Computed values

Compound  System  Functional  Remark  NQCC C_Q for ¹⁷O [MHz]  Quadrupole asymmetry parameter η
amorphous InGaZnO4 of low density (5.53 g/cm³)  O atom (neighbours Ga at 1.82 Å (which has 4 O), In at 2.14 Å (4 O), In at 2.19 Å (6 O); 2.94 Å from the defect) at an O vacancy holding two H (charge 0; as two H on metals; the missing O was bonded to 2 In and 2 Zn; nearest metals In at 2.0 Å, Zn at 2.2 Å, In at 2.3 Å, Zn at 2.5 Å and Zn at 3.5 Å)  LAK on r2SCAN geometries  such values missed their lab check; a learned potential made the glass  5.35  0.45